RPBE gives C diffusion along the Σ13 (31-40)[0001] symmetric tilt grain boundary in hcp Ru (remark: the same calculation in r2SCAN missed its lab check) an activation enthalpy of diffusion in the [0001] direction, including any defect formation enthalpy of 0.68 eV, an activation enthalpy of diffusion in the [5-720] direction, including any defect formation enthalpy of 1.67 eV, an activation energy difference relative to bulk diffusion, along the easiest direction of -0.72 eV and a minimum Q_gb plus segregation energy, relative to lattice diffusion of -1.78 eV.